Ir3Ga (I4/mmm); DFT (r2SCAN); ⟨ε2^inter⟩ (800–2500 nm) 48
Ag₅Al₇ (Amm2); DFT (r2SCAN); (ρλ)_max (worst transport axis) 14.0 ×10⁻¹⁶ Ω m²